Relaxed structures from a DFT study of these cases:
- MoCl5 adsorbed on a full inhibitor layer of 1-octanethiol (bound by OctSH → C8H17S* + ½ H2; 6.1 per nm²) on bare W(110)
- the reaction [C8H17S]* + MoCl5 → Cl* + [C8H17S]MoCl4 at a full inhibitor layer of 1-octanethiol (bound by OctSH → C8H17S* + ½ H2; 6.1 per nm²) on bare W(110)
- the reaction MoCl5 → MoCl4* + Cl* at a full inhibitor layer of 1-octanethiol (bound by OctSH → C8H17S* + ½ H2; 6.1 per nm²) on bare W(110)
- MoCl5 adsorbed on a full inhibitor layer of 1-octanethiol (bound by OctSH → C8H17S* + ½ H2; 6.1 per nm²), less one molecule per cell, on bare W(110)
- the reaction MoCl5 → MoCl5* (between the inhibitors) at a full inhibitor layer of 1-octanethiol (bound by OctSH → C8H17S* + ½ H2; 6.1 per nm²), less one molecule per cell, on bare W(110)
- the reaction [C8H17S]* + MoCl5 → Cl* + [C8H17S]MoCl4* at a full inhibitor layer of 1-octanethiol (bound by OctSH → C8H17S* + ½ H2; 6.1 per nm²), less one molecule per cell, on bare W(110)

They can include metastable forms and reference structures, such as a clean host or a free molecule. Learned potentials proposed many of the starting structures, and made any amorphous part.

A slab (C72Cl5H153MoS9W84, net moment 1.4 μB), relaxed in r2SCAN+rVV10 with the first 42 atoms held:
324
Lattice="12.9382 0 0 -5.9863 11.47 0 0 0 37.5" pbc="T T F"
W 3.862 0.273 6
W 11.586 0.819 6
W 6.373 1.365 6
W 1.159 1.912 6
W 8.883 2.458 6
W 3.669 3.004 6
W -1.545 3.55 6
W 6.179 4.096 6
W 0.965 4.643 6
W 8.69 5.189 6
W 3.476 5.735 6
W -1.738 6.281 6
W 5.986 6.827 6
W 0.772 7.374 6
W 8.497 7.92 6
W 3.283 8.466 6
W -1.931 9.012 6
W 5.793 9.558 6
W 0.579 10.104 6
W -4.635 10.651 6
W 3.09 11.197 6
W 0 0 8.235
W 7.724 0.546 8.235
W 2.51 1.092 8.235
W 10.235 1.639 8.235
W 5.021 2.185 8.235
W -0.193 2.731 8.235
W 7.531 3.277 8.235
W 2.317 3.823 8.235
W 10.042 4.37 8.235
W 4.828 4.916 8.235
W -0.386 5.462 8.235
W 7.338 6.008 8.235
W 2.124 6.554 8.235
W -3.09 7.101 8.235
W 4.635 7.647 8.235
W -0.579 8.193 8.235
W 7.145 8.739 8.235
W 1.931 9.285 8.235
W -3.283 9.832 8.235
W 4.441 10.378 8.235
W -0.772 10.924 8.235
W 3.862 0.268 10.474
W 11.588 0.822 10.471
W 6.38 1.359 10.495
W 1.158 1.922 10.456
W 8.881 2.467 10.476
W 3.679 3.006 10.455
W -1.542 3.552 10.464
W 6.179 4.092 10.473
W 0.968 4.647 10.469
W 8.696 5.183 10.495
W 3.475 5.745 10.455
W -1.741 6.291 10.473
W 5.995 6.83 10.456
W 0.775 7.376 10.463
W 8.496 7.916 10.474
W 3.284 8.47 10.471
W -1.924 9.007 10.494
W 5.792 9.568 10.456
W 0.577 10.113 10.476
W -4.626 10.653 10.456
W 3.093 11.199 10.464
W 0.001 0.015 12.644
W 4.999 2.195 12.62
W -0.187 2.732 12.628
W 2.319 3.838 12.64
W -0.368 5.453 12.648
W 7.314 6.018 12.619
W 2.129 6.553 12.63
W 4.635 7.661 12.645
W -3.306 9.842 12.621
W 4.447 10.377 12.63
W 7.746 0.538 12.669
W 2.512 1.113 12.658
W 10.257 1.628 12.654
W 10.063 4.362 12.668
W 4.828 4.936 12.658
W -0.559 8.184 12.669
W 7.146 8.76 12.659
W 1.952 9.274 12.654
W 7.532 3.298 12.759
W -3.089 7.122 12.757
W -0.771 10.945 12.758
S 11.334 0.312 14.49
S 5.519 3.598 14.542
S 0.721 4.156 14.479
S 7.834 7.42 14.542
S 3.028 7.956 14.492
S -2.787 11.245 14.544
S 6.485 0.338 14.72
S 8.803 4.162 14.721
S -1.82 7.987 14.72
H 0.529 2.105 15.746
H -0.943 5.944 15.746
H 9.683 2.121 15.752
H 2.845 5.912 15.772
H 5.163 9.737 15.768
H 1.379 9.768 15.752
H -0.923 3.126 15.909
C 0.171 3.119 15.945
H 3.55 3.207 15.858
H 1.393 6.932 15.938
H 5.866 7.035 15.861
H 3.711 10.757 15.934
H -4.756 10.859 15.862
H 7.956 2.368 16.049
C 8.932 2.861 16.036
H -2.67 6.194 16.046
C -1.692 6.684 16.033
C 2.487 6.927 15.972
C 0.629 10.508 16.037
C 4.805 10.752 15.968
H 4.789 1.954 16.117
C 4.611 3.03 16.061
H 7.1 5.778 16.117
C 6.926 6.855 16.062
H -3.519 9.604 16.12
H -0.348 10.016 16.051
C -3.695 10.681 16.063
H 2.54 1 17.239
C 0.714 3.688 17.24
H 1.809 3.681 17.213
H 4.856 4.82 17.238
H 4.126 7.487 17.239
H 7.179 8.643 17.239
H 6.445 11.314 17.233
H 11.043 0.904 17.349
H 6.233 3.734 17.273
C 5.136 3.759 17.284
H 0.42 4.74 17.329
C 3.031 7.495 17.267
C 7.456 7.582 17.284
H 8.553 7.553 17.272
C 5.349 11.321 17.262
C -3.167 11.409 17.285
H -2.07 11.383 17.273
H 7.963 0.049 17.382
H 6.329 0.659 17.41
C 9.228 3.553 17.356
H 10.278 3.871 17.382
H 8.643 4.48 17.41
C -1.393 7.372 17.354
H -0.343 7.689 17.38
H -1.976 8.301 17.412
H 2.738 8.547 17.356
C 0.927 11.201 17.356
H 0.548 1.868 18.392
H 2.864 5.676 18.423
H 5.184 9.504 18.42
H -0.874 2.889 18.46
C 0.224 2.915 18.462
H 1.443 6.698 18.491
C 2.541 6.723 18.492
H 3.763 10.525 18.487
C 4.861 10.551 18.488
H 9.456 1.766 18.561
H 4.943 2.082 18.612
H 7.841 2.437 18.565
C 8.903 2.713 18.586
H 3.546 3.131 18.603
C 4.643 3.137 18.585
H -1.168 5.582 18.555
H 7.26 5.903 18.612
H -2.781 6.257 18.563
C -1.718 6.53 18.583
H 5.867 6.957 18.606
C 6.964 6.96 18.586
H 1.153 9.414 18.561
H -3.358 9.732 18.614
H -0.461 10.087 18.565
C 0.601 10.361 18.586
H -4.755 10.781 18.606
C -3.658 10.787 18.587
C 2.856 0.023 19.83
H 3.953 0.063 19.788
H 2.519 1.068 19.831
C 0.708 3.515 19.775
H 1.805 3.532 19.787
C 5.169 3.844 19.828
H 6.266 3.887 19.784
H 0.398 4.566 19.832
H 4.83 4.888 19.829
C 3.028 7.327 19.803
H 4.126 7.344 19.812
C 7.494 7.664 19.829
H 8.591 7.703 19.784
H 7.158 8.709 19.832
C 5.348 11.155 19.799
H 6.445 11.173 19.808
H 6.372 0.594 19.88
H 11.026 0.737 19.851
C 9.215 3.454 19.88
H 10.282 3.71 19.904
H 8.684 4.416 19.88
C -1.402 7.269 19.876
H -0.335 7.523 19.898
H -1.931 8.232 19.876
H 2.721 8.379 19.852
C 0.914 11.101 19.879
H 1.982 11.355 19.904
H 0.526 1.721 20.953
H -0.894 2.742 20.987
C 0.204 2.769 21.002
H 2.854 5.552 21.019
H 1.431 6.57 21.037
C 2.529 6.6 21.046
H 5.174 9.373 21.001
H 3.749 10.389 21.023
C 4.847 10.421 21.036
H 9.35 1.701 21.122
H 5.105 2.127 21.121
H 7.774 2.458 21.133
C 8.849 2.678 21.137
H 3.646 3.087 21.145
C 4.741 3.163 21.12
H -1.258 5.526 21.134
H 7.426 5.945 21.119
H -2.84 6.271 21.133
C -1.766 6.499 21.137
H 5.968 6.907 21.142
C 7.063 6.981 21.119
H 1.047 9.348 21.122
H -3.205 9.773 21.118
H -0.53 10.105 21.129
C 0.546 10.325 21.136
H -4.658 10.741 21.144
C -3.563 10.811 21.121
C 0.675 3.383 22.312
H 1.772 3.421 22.324
C 3.005 7.252 22.338
H 4.103 7.277 22.349
H 2.69 8.303 22.349
C 5.316 11.057 22.339
C 2.906 0.038 22.386
H 4.002 0.111 22.371
H 6.402 0.57 22.433
H 10.976 0.634 22.371
H 2.54 1.073 22.398
C 9.218 3.413 22.418
H 10.295 3.627 22.419
C 5.223 3.868 22.38
H 6.317 3.958 22.356
H 0.346 4.428 22.37
H 8.726 4.395 22.432
H 4.841 4.897 22.395
C -1.407 7.253 22.41
H -0.332 7.477 22.409
C 7.543 7.683 22.383
H 8.638 7.762 22.368
H -1.907 8.231 22.405
H 7.17 8.715 22.393
C 0.91 11.059 22.419
H 6.413 11.092 22.354
H 1.986 11.274 22.423
H 0.52 1.585 23.477
H -0.908 2.589 23.532
C 0.188 2.627 23.54
H 3.723 10.27 23.548
H 9.31 1.649 23.638
H 5.19 2.125 23.635
H 2.842 5.522 23.612
H 7.49 5.943 23.642
H 1.411 6.524 23.586
C 2.507 6.567 23.604
H 6.01 6.868 23.647
H 1.006 9.294 23.638
H 5.169 9.292 23.557
H -3.153 9.763 23.635
C 4.817 10.33 23.581
H 7.769 2.468 23.695
C 8.851 2.644 23.68
H 3.709 3.049 23.666
C 4.801 3.15 23.656
H -1.276 5.531 23.69
H -2.845 6.3 23.691
C -1.769 6.511 23.689
C 7.102 6.968 23.654
H -0.54 10.102 23.683
C 0.54 10.286 23.678
H -4.619 10.709 23.653
C -3.525 10.794 23.656
C 0.677 3.247 24.838
C 2.919 0.013 24.933
H 1.768 3.291 24.866
C 5.262 3.85 24.926
H 6.35 3.952 24.947
C -1.384 7.279 24.946
C 2.971 7.27 24.873
H 4.063 7.288 24.938
C 7.544 7.671 24.929
H 2.628 8.309 24.896
C 5.254 10.993 24.88
H 4.009 0.082 24.974
H 6.465 0.505 25.042
H 10.855 0.544 24.955
H 2.522 1.028 25.001
C 9.284 3.354 24.955
H 10.367 3.498 24.981
H 0.311 4.271 24.953
H 8.824 4.344 25.035
H 4.833 4.853 25.002
H -0.305 7.449 24.993
H 8.633 7.748 24.981
H -1.869 8.26 24.974
H 7.14 8.685 24.98
C 0.952 10.993 24.961
H 6.343 11.054 24.95
H 2.034 11.15 24.996
H 0.35 2.677 25.709
H 4.896 10.438 25.749
H 9.007 2.788 25.846
H 4.96 3.296 25.816
H 2.591 6.779 25.769
H 7.207 7.134 25.817
H 0.672 10.414 25.843
H -3.398 10.941 25.821
H -1.663 6.741 25.852
Cl 2.643 4.496 27.462
Cl -1.371 4.504 27.628
Cl 0.665 6.957 28.049
Mo 0.679 4.671 28.582
Cl 0.685 2.35 28.816
Cl 0.771 5.042 30.766

A slab (C72Cl5H153MoS9W84, net moment 1.4 μB), relaxed in r2SCAN+rVV10 with the first 42 atoms held:
324
Lattice="12.9382 0 0 -5.9863 11.47 0 0 0 37.5" pbc="T T F"
W 3.862 0.273 6
W 11.586 0.819 6
W 6.373 1.365 6
W 1.159 1.912 6
W 8.883 2.458 6
W 3.669 3.004 6
W -1.545 3.55 6
W 6.179 4.096 6
W 0.965 4.643 6
W 8.69 5.189 6
W 3.476 5.735 6
W -1.738 6.281 6
W 5.986 6.827 6
W 0.772 7.374 6
W 8.497 7.92 6
W 3.283 8.466 6
W -1.931 9.012 6
W 5.793 9.558 6
W 0.579 10.104 6
W -4.635 10.651 6
W 3.09 11.197 6
W 0 0 8.235
W 7.724 0.546 8.235
W 2.51 1.092 8.235
W 10.235 1.639 8.235
W 5.021 2.185 8.235
W -0.193 2.731 8.235
W 7.531 3.277 8.235
W 2.317 3.823 8.235
W 10.042 4.37 8.235
W 4.828 4.916 8.235
W -0.386 5.462 8.235
W 7.338 6.008 8.235
W 2.124 6.554 8.235
W -3.09 7.101 8.235
W 4.635 7.647 8.235
W -0.579 8.193 8.235
W 7.145 8.739 8.235
W 1.931 9.285 8.235
W -3.283 9.832 8.235
W 4.441 10.378 8.235
W -0.772 10.924 8.235
W 3.86 0.269 10.473
W 11.587 0.823 10.47
W 6.377 1.359 10.491
W 1.157 1.921 10.457
W 8.878 2.467 10.473
W 3.679 3.005 10.455
W -1.542 3.553 10.464
W 6.178 4.092 10.473
W 0.967 4.647 10.47
W 8.694 5.182 10.491
W 3.474 5.745 10.458
W -1.743 6.291 10.473
W 5.996 6.829 10.456
W 0.776 7.376 10.465
W 8.495 7.915 10.473
W 3.284 8.47 10.471
W -1.927 9.006 10.491
W 5.791 9.568 10.459
W 0.575 10.114 10.474
W -4.625 10.652 10.455
W 3.093 11.199 10.465
W 0.002 0.014 12.64
W 10.252 1.63 12.648
W 5.001 2.195 12.623
W -0.188 2.732 12.633
W 2.32 3.837 12.638
W -0.368 5.454 12.647
W 7.32 6.019 12.626
W 2.13 6.557 12.638
W 4.636 7.661 12.641
W 1.95 9.276 12.65
W -3.302 9.841 12.624
W 4.448 10.381 12.638
W 7.742 0.539 12.67
W 2.512 1.111 12.659
W 7.531 3.295 12.744
W 10.06 4.362 12.67
W 4.831 4.935 12.659
W -3.089 7.118 12.743
W -0.561 8.188 12.669
W 7.147 8.758 12.66
W -0.772 10.942 12.745
S 11.343 0.346 14.482
S 0.716 4.158 14.471
S 3.035 7.983 14.482
S 5.491 3.598 14.56
S 7.806 7.425 14.565
S -2.813 11.246 14.561
S 6.462 0.33 14.717
S 8.778 4.157 14.715
S -1.843 7.978 14.715
H 9.596 2.087 15.736
H -1.028 5.904 15.729
H 1.296 9.73 15.735
H 0.56 2.174 15.836
H 3.486 3.173 15.822
H 5.796 7.003 15.825
H 5.2 9.829 15.848
H -4.821 10.825 15.823
H 2.888 6.001 15.854
H 7.87 2.372 16.011
C 8.859 2.841 16.02
C 4.544 3.018 16.049
H -0.905 3.181 15.956
C 0.189 3.193 15.987
H -2.752 6.194 16.009
C -1.762 6.66 16.017
H 1.419 7.003 15.973
C 2.513 7.018 16.006
H -0.429 10.016 16.015
C 0.56 10.484 16.021
C -3.763 10.665 16.05
H 3.733 10.834 15.966
C 4.826 10.846 16.002
H 4.74 1.945 16.109
H 7.048 5.772 16.112
C 6.854 6.845 16.053
H -3.57 9.592 16.108
H 12.442 0.027 17.243
H 1.824 3.844 17.219
H 4.143 7.674 17.243
C 11.346 0.011 17.272
H 2.388 0.976 17.253
H 11.03 1.06 17.319
C 0.728 3.832 17.25
C 5.029 3.753 17.285
H 6.126 3.779 17.281
H 4.703 4.8 17.252
H 0.414 4.881 17.295
C 7.34 7.578 17.29
H 8.437 7.602 17.286
C 3.048 7.657 17.273
H 7.015 8.626 17.258
H 2.73 8.705 17.319
C -3.276 11.398 17.286
H -2.179 11.419 17.282
H 6.29 0.625 17.412
C 9.149 3.504 17.356
H 10.208 3.782 17.413
H 8.597 4.452 17.41
C -1.468 7.319 17.353
H -0.407 7.593 17.41
H -2.016 8.268 17.41
C 0.853 11.146 17.357
H 1.913 11.421 17.413
H 9.263 1.685 18.53
H 0.594 2.06 18.475
H 7.686 2.44 18.525
H -0.841 3.06 18.509
C 0.256 3.104 18.505
H -1.356 5.497 18.523
H 2.919 5.884 18.5
H -2.932 6.255 18.519
H 1.481 6.88 18.534
C 2.578 6.927 18.531
H 0.964 9.326 18.531
H 5.228 9.708 18.498
H -0.612 10.086 18.526
H 3.791 10.707 18.533
C 4.888 10.751 18.529
H 4.925 2.056 18.598
C 8.761 2.659 18.565
H 3.467 3.019 18.588
C 4.562 3.092 18.576
H 7.235 5.879 18.602
C -1.856 6.472 18.56
H 5.778 6.844 18.594
C 6.873 6.915 18.582
H -3.386 9.701 18.6
C 0.464 10.302 18.567
H -4.84 10.67 18.59
C -3.746 10.738 18.578
H 3.814 0.096 19.792
H 2.328 1.02 19.831
H 11.028 0.988 19.834
C 0.737 3.761 19.791
H 1.834 3.796 19.8
C 5.04 3.819 19.827
H 6.131 3.929 19.789
H 0.409 4.809 19.812
H 4.638 4.84 19.835
C 3.056 7.585 19.821
H 4.153 7.623 19.83
C 7.352 7.641 19.833
H 8.444 7.746 19.797
H 2.727 8.632 19.84
H 6.955 8.665 19.839
C 5.37 11.411 19.817
H 6.466 11.447 19.821
C -3.265 11.464 19.828
H 6.321 0.527 19.881
C 9.094 3.359 19.876
H 10.175 3.546 19.92
H 8.627 4.354 19.88
C -1.522 7.17 19.87
H -0.441 7.358 19.914
H -1.989 8.165 19.875
C 0.798 11 19.877
H 1.88 11.183 19.924
H 0.566 1.999 21.015
H -0.854 3.018 21.034
C 0.244 3.049 21.041
H 9.097 1.59 21.105
H 5.082 2.096 21.113
H 7.573 2.45 21.101
C 8.661 2.597 21.12
H 3.561 2.953 21.128
C 4.648 3.105 21.113
H -1.508 5.408 21.112
H 2.896 5.831 21.064
H 7.382 5.919 21.122
H -3.039 6.257 21.099
C -1.952 6.412 21.118
H 1.467 6.836 21.065
H 5.866 6.786 21.136
C 2.564 6.877 21.077
C 6.954 6.931 21.12
H 0.792 9.23 21.106
H -3.242 9.745 21.119
H 5.212 9.661 21.068
H -0.728 10.094 21.098
C 0.36 10.239 21.12
H -4.755 10.618 21.129
H 3.785 10.671 21.074
C 4.883 10.709 21.078
C -3.666 10.758 21.115
C 0.722 3.69 22.333
H 1.82 3.727 22.339
C 2.748 0.02 22.38
H 3.837 0.159 22.375
H 6.325 0.485 22.421
H 2.321 1.031 22.38
H 11.017 0.956 22.371
C 9.06 3.3 22.41
H 10.149 3.439 22.426
C 5.07 3.835 22.38
H 6.156 3.998 22.367
H 8.637 4.314 22.419
H 0.394 4.737 22.373
H 4.621 4.837 22.393
C -1.56 7.133 22.4
H -0.473 7.281 22.413
C 3.026 7.541 22.368
H 4.123 7.576 22.39
C 7.383 7.661 22.385
H 8.471 7.805 22.377
H -1.99 8.144 22.391
H 2.7 8.59 22.377
H 6.952 8.671 22.389
C 0.755 10.939 22.413
H 1.845 11.071 22.435
C 5.359 11.378 22.362
H 6.456 11.415 22.367
H 0.536 1.903 23.507
H 9.028 1.542 23.644
H 5.149 2.097 23.637
H 3.601 2.901 23.636
H -0.858 2.951 23.588
C 0.238 2.956 23.575
C 4.681 3.089 23.649
H 2.845 5.798 23.619
H 1.422 6.808 23.597
C 2.518 6.845 23.625
H 5.891 6.77 23.649
H 0.713 9.18 23.646
H 5.199 9.636 23.613
H -3.213 9.756 23.646
H -0.78 10.085 23.649
H -4.738 10.604 23.636
H 3.776 10.645 23.615
C 4.872 10.683 23.627
H 7.536 2.451 23.664
C 8.626 2.562 23.67
H -1.557 5.412 23.69
H 7.42 5.927 23.652
H -3.075 6.278 23.66
C -1.988 6.421 23.675
C 6.976 6.93 23.658
C 0.31 10.199 23.667
C -3.653 10.761 23.652
C 2.73 0.02 24.928
C 9.072 3.258 24.947
C 0.769 3.557 24.863
H 1.862 3.577 24.87
C 5.06 3.822 24.927
C -1.578 7.172 24.933
C 2.973 7.521 24.911
C 7.378 7.661 24.931
H -1.991 8.185 24.94
H 2.64 8.562 24.945
C 5.349 11.358 24.906
H 3.812 0.164 24.979
H 6.307 0.431 25.017
H 10.987 0.923 24.963
H 2.264 1.008 24.983
H 10.161 3.343 24.993
H 6.138 3.994 24.978
H 8.668 4.273 25.009
H 0.426 4.588 24.993
H 4.567 4.797 24.984
H -0.491 7.266 25.005
H 4.064 7.524 24.99
H 8.461 7.796 24.984
H 6.921 8.653 24.978
C 0.735 10.891 24.954
H 1.823 10.983 25.013
H 6.441 11.38 24.961
H 0.447 2.984 25.734
H 8.748 2.717 25.838
H 4.769 3.257 25.814
H -1.914 6.667 25.838
H 2.575 7.018 25.793
H 7.069 7.112 25.822
H 0.402 10.337 25.834
H 4.986 10.839 25.795
H -3.559 10.935 25.817
Cl -1.534 4.408 27.556
Cl 2.52 4.662 27.601
Cl 0.346 6.958 28.08
Mo 0.474 4.671 28.581
Cl 0.613 2.343 28.715
Cl 0.437 4.976 30.775

A slab (C72H153S9W84), relaxed in r2SCAN+rVV10 with the first 42 atoms held:
318
Lattice="12.9382 0 0 -5.9863 11.47 0 0 0 32.5" pbc="T T F"
W 3.862 0.273 6
W 11.586 0.819 6
W 6.373 1.365 6
W 1.159 1.912 6
W 8.883 2.458 6
W 3.669 3.004 6
W -1.545 3.55 6
W 6.179 4.096 6
W 0.965 4.643 6
W 8.69 5.189 6
W 3.476 5.735 6
W -1.738 6.281 6
W 5.986 6.827 6
W 0.772 7.374 6
W 8.497 7.92 6
W 3.283 8.466 6
W -1.931 9.012 6
W 5.793 9.558 6
W 0.579 10.104 6
W -4.635 10.651 6
W 3.09 11.197 6
W 0 0 8.235
W 7.724 0.546 8.235
W 2.51 1.092 8.235
W 10.235 1.639 8.235
W 5.021 2.185 8.235
W -0.193 2.731 8.235
W 7.531 3.277 8.235
W 2.317 3.823 8.235
W 10.042 4.37 8.235
W 4.828 4.916 8.235
W -0.386 5.462 8.235
W 7.338 6.008 8.235
W 2.124 6.554 8.235
W -3.09 7.101 8.235
W 4.635 7.647 8.235
W -0.579 8.193 8.235
W 7.145 8.739 8.235
W 1.931 9.285 8.235
W -3.283 9.832 8.235
W 4.441 10.378 8.235
W -0.772 10.924 8.235
W 8.473 7.923 10.449
W 5.797 9.539 10.422
W 3.862 0.279 10.48
W 11.593 0.814 10.47
W 6.362 1.372 10.479
W 1.163 1.921 10.453
W 8.884 2.45 10.493
W 3.676 3.005 10.485
W -1.523 3.563 10.48
W 6.17 4.091 10.482
W 0.977 4.64 10.458
W 8.689 5.188 10.48
W 3.475 5.739 10.454
W -1.747 6.282 10.472
W 5.994 6.821 10.479
W 0.76 7.367 10.48
W 3.287 8.47 10.479
W -1.939 9.004 10.457
W 0.588 10.125 10.477
W -4.639 10.654 10.47
W 3.091 11.2 10.466
W -0.195 2.698 12.645
W 7.548 3.295 12.633
W 2.302 3.83 12.633
W 2.126 6.539 12.623
W -3.104 7.146 12.603
W 4.48 10.362 12.612
W -0.767 10.886 12.621
W 6.947 11.468 12.59
W 2.516 1.096 12.658
W 10.315 1.702 12.666
W 10.024 4.358 12.696
W 4.819 4.929 12.661
W 7.337 6.029 12.727
W 4.606 7.636 12.666
W -0.541 8.261 12.653
W 7.126 8.762 12.653
W 1.931 9.24 12.669
W -3.294 9.842 12.677
W 7.763 0.529 12.786
W 5.041 2.188 12.767
W -0.374 5.457 12.758
S 9.604 0.178 14.408
S -1.533 6.874 14.384
S 0.643 4.067 14.536
S 2.931 7.939 14.521
S 6.086 0.549 14.574
S 8.561 4.325 14.622
S 5.269 3.75 14.721
S 7.677 7.548 14.69
S -3.184 11.24 14.697
H -5.461 11.359 15.622
H 1.161 6.782 15.71
H 5.444 7.346 15.672
H -0.034 2.089 15.791
H -1.3 3.329 15.768
H 3.057 3.755 15.769
H 9.347 2.441 15.908
C -0.235 3.152 15.943
H 2.726 5.955 15.887
C 2.221 6.923 15.938
H -1 10.352 15.917
H 7.574 2.641 16.021
C 4.033 3.354 16.048
C 6.45 7.097 16.018
H 0.767 10.162 15.955
C -0.054 10.877 16.05
C -4.5 10.97 15.974
H 3.955 2.264 16.08
C 8.538 3.155 16.071
H 6.523 6.01 16.11
H -3 6.169 16.061
C -1.953 6.473 16.134
H -4.591 9.887 16.079
H 3.014 10.187 16.119
C 3.312 11.236 16.178
H -1.347 5.599 16.368
H 8.438 0.366 16.465
H 5.368 10.969 16.792
H -2.398 8.429 16.926
H 1.771 1.228 17.24
C -1.775 7.561 17.173
H -0.736 7.909 17.201
C 4.444 11.421 17.169
H 3.077 0.071 17.28
C 1.983 0.153 17.259
C 5.965 0.213 17.331
H 5.147 0.94 17.316
H 10.631 1.017 17.315
C 0.251 3.647 17.288
C 4.576 3.934 17.346
H 8.039 4.815 17.336
H 4.488 5.028 17.321
C 2.443 7.622 17.262
C 6.836 7.8 17.308
H 1.94 8.596 17.252
H 6.537 8.855 17.261
H 6.882 0.81 17.383
H 1.326 3.465 17.364
H 5.654 3.729 17.396
C 8.698 3.937 17.36
H 9.719 4.329 17.424
H 0.135 4.735 17.353
H 3.513 7.83 17.379
H 7.932 7.805 17.394
H -1.546 3.096 18.357
H 2.394 5.816 18.444
H 0.864 6.669 18.383
H 4.224 9.689 18.443
H -0.257 1.913 18.468
C -0.459 2.991 18.471
H -3.243 6.69 18.488
C 1.948 6.818 18.462
C -2.18 6.96 18.523
H 5.169 7.153 18.529
H -4.284 9.931 18.547
H 0.563 9.976 18.517
C 4.007 10.762 18.49
C -4.539 10.998 18.539
H 8.991 2.204 18.616
H 4.043 2.3 18.644
H 7.343 2.798 18.589
C 8.391 3.123 18.61
C 3.926 3.39 18.612
H 2.846 3.568 18.594
H -1.644 6.008 18.649
H 6.559 6.098 18.594
C 6.265 7.155 18.565
H -1.133 10.388 18.643
C -0.129 10.826 18.585
H 2.913 10.834 18.57
H -5.634 11.042 18.554
H 3.111 0.192 19.73
H -2.483 8.755 19.69
H 5.69 11.276 19.75
C 2.014 0.193 19.789
H 7.201 0.488 19.825
H 10.352 0.943 19.823
H 1.721 1.251 19.806
C -0.026 3.597 19.801
H -0.308 4.658 19.822
C 2.272 7.497 19.787
C -1.919 7.815 19.754
C 6.735 7.849 19.838
H 7.833 7.881 19.841
H -0.859 8.099 19.789
H 1.854 8.512 19.79
H 6.409 8.898 19.824
C 4.597 11.343 19.767
C 6.157 0.15 19.851
H 5.551 1.066 19.858
H 1.069 3.587 19.86
H 5.6 3.905 19.867
C 8.656 3.914 19.884
C 4.506 4.006 19.879
H 9.712 4.217 19.91
H 8.083 4.851 19.852
H 4.308 5.086 19.882
H 3.359 7.628 19.863
H -0.271 1.851 21.037
C -0.591 2.9 21.031
H 11.251 2.877 20.976
H 2.164 5.714 20.991
H -1.773 6.105 21.045
H 0.681 6.644 20.963
C 1.774 6.74 21.011
H -3.363 6.827 21.011
C -2.293 7.073 21.033
H 4.356 9.582 20.986
H 2.965 10.644 20.985
C 4.064 10.641 21.012
H 7.248 2.889 21.149
H 2.859 3.434 21.141
H 6.565 6.129 21.119
H 5.152 7.156 21.121
C 6.249 7.18 21.115
H -4.073 9.945 21.079
H 0.485 9.899 21.102
C -0.084 10.838 21.13
H -5.501 10.946 21.121
C -4.406 10.991 21.084
H 8.855 2.2 21.168
H 4.194 2.312 21.168
C 8.313 3.156 21.156
C 3.955 3.382 21.154
H -1.14 10.541 21.168
C 2.094 0.211 22.341
H 3.191 0.254 22.317
H 1.758 1.257 22.347
C -0.164 3.572 22.33
H -0.522 4.609 22.336
C 2.169 7.407 22.321
C -1.97 7.821 22.318
H -0.898 8.055 22.346
H 1.787 8.436 22.337
H -2.485 8.79 22.324
C 4.532 11.262 22.321
H 5.629 11.282 22.346
C 6.262 0.133 22.396
H 7.331 0.386 22.382
H 10.206 0.843 22.359
H 5.733 1.095 22.407
H 0.931 3.641 22.359
C 8.636 3.935 22.423
C 4.468 4.036 22.428
H 5.567 4.025 22.43
H 9.704 4.191 22.43
H 8.103 4.895 22.408
H 4.183 5.096 22.436
H 3.262 7.501 22.364
C 6.743 7.863 22.383
H 7.841 7.895 22.376
H 6.417 8.911 22.386
H 11.193 2.773 23.549
H 2.07 5.641 23.54
H -1.854 6.058 23.538
H 0.59 6.571 23.516
H -3.425 6.817 23.544
H 4.357 9.493 23.53
H 2.921 10.488 23.515
H -0.276 1.83 23.584
C -0.653 2.859 23.584
H 6.593 6.132 23.649
C 1.682 6.667 23.559
C -2.351 7.036 23.568
H 5.167 7.137 23.648
H 0.456 9.859 23.635
H -4.004 9.951 23.611
C 4.016 10.535 23.556
H -5.443 10.936 23.625
C -4.348 10.992 23.621
H 8.793 2.209 23.689
H 4.255 2.306 23.683
H 7.213 2.949 23.697
C 8.284 3.18 23.698
H 2.856 3.347 23.667
C 3.952 3.359 23.691
C 6.263 7.177 23.656
H -1.122 10.6 23.681
C -0.051 10.831 23.667
C 6.324 0.099 24.941
C 2.12 0.213 24.888
H 3.212 0.253 24.928
H 10.069 0.743 24.933
H 1.754 1.242 24.937
C -0.235 3.562 24.868
H 0.854 3.644 24.936
H -0.637 4.578 24.911
C 2.088 7.348 24.859
H 3.176 7.43 24.937
C -1.995 7.747 24.866
H -0.92 7.936 24.93
C 6.741 7.862 24.928
H 1.684 8.362 24.916
H -2.5 8.715 24.937
C 4.454 11.187 24.861
H 5.544 11.234 24.932
H 7.398 0.3 24.967
H 5.811 1.062 25.011
C 8.65 3.94 24.965
C 4.43 4.026 24.973
H 5.522 4.031 25.03
H 9.724 4.145 25.003
H 8.134 4.903 25.011
H 4.097 5.066 25.021
H 7.834 7.875 24.981
H 6.4 8.9 24.965
H 1.732 6.796 25.731
H -2.284 7.157 25.738
H 4.085 10.637 25.729
H -0.586 3.026 25.752
H 6.368 7.356 25.821
H 0.083 10.991 25.832
H -4.213 11.163 25.784
H 8.386 3.377 25.863
H 4.053 3.512 25.859
